First-principles data

| formula | space group | theory | mean electron mass [electron masses] |
|---|---|---|---|
| Rb2HoYSe4 | P2/m | r²SCAN+rVV10 | 0.54 |
| PbMnInCl5 | C2/c | r²SCAN+U+rVV10 | 1.10 |
| C₁₃SbN₂H₁₁Br₂ | Cm | r²SCAN+rVV10 | 5.40 |
| scandium thiophosphate | P1̄ | r²SCAN+rVV10 | 1.20 |
| NaBiMnCl₆ | P3̄1c | r²SCAN+U+rVV10 | 1.60 |
| Na₂(NH₃)₂B₁₂H₁₂ | P3̄m1 | r²SCAN+rVV10 | 0.50 |
| BaCeAgSeS₂ | Cmcm | r²SCAN+rVV10 | 1.30 |
| Ca₂AcSbO₆ | Pc | DFT (r2SCAN) | 0.47 |
| Li₂InSbBr₆ | R3̄ | r²SCAN+rVV10 | 0.74 |
| NaBr·H₂O | Pmma | r²SCAN+rVV10 | 0.40 |
| C₃H₆N₄O | P2₁/c | r²SCAN+rVV10 | 7.80 |
| Rb₂GaAlSe₄ | Fddd | r²SCAN+rVV10 | 0.66 |
| LiNdOSe | P4/nmm | DFT (r2SCAN) | 0.46 |
| C12H12Br4N2O4 | C2/c | r²SCAN+rVV10 | 9.50 |
| V2IBr5 | P1 | r²SCAN+U+rVV10 | 44.00 |
| Cs₈Ga₅H₁₅ | Fd3̄ | DFT (r2SCAN) | 2.60 |
| V₂Se₃ | C2/m | r²SCAN+rVV10 | 1.90 |
| Ca₃Si₄P₆ | P2₁/m | DFT (r2SCAN) | 0.56 |
| C16H13NO3 | P-1 | r²SCAN+rVV10 | 5.00 |
| CaIn₂F₈ | C2/m | DFT (r2SCAN) | 0.49 |
| samarium oxysulfide | P3̄m1 | DFT (r2SCAN) | 0.66 |
| Bi₂PdAuO₆ | P2₁/c | DFT (r2SCAN) | 1.10 |
| copper oxysulfate | Pnnm | DFT (r2SCAN) | 5.40 |
| Ca₃GaN₃ | Cmcm | DFT (r2SCAN) | 0.28 |
| Cs2Sr(SeO3)2 | R-3m | DFT (r2SCAN) | 2.00 |
| C₁₇H₁₅NO₂S | P1̄ | r²SCAN+rVV10 | 4.70 |
| sodium bismuth fluoride | P4/mmm | DFT (r2SCAN) | 0.52 |
| PuICl₆ | C2/m | r²SCAN+rVV10 | 32.00 |
| KNaTeBr₆ | P312 | r²SCAN+rVV10 | 1.60 |
| Ba₆BiP₃ | P2₁/m | r²SCAN+rVV10 | 0.70 |
| Hg₃OCl₂ | P1̄ | r²SCAN+rVV10 | 1.40 |
| CrThSe3 | Pnma | DFT (r2SCAN) | 1.50 |